Simulation summary

Cu₃In (Fm3̄m) was studied in r²SCAN, where its density equals 9.17 g/cm^3, its E_compound − E_competing phases equals 53 meV/atom, its energy of cohesion equals 3.50 eV atom⁻¹ and its total density of states (TDOS) at EF equals 0.26 per eV per atom.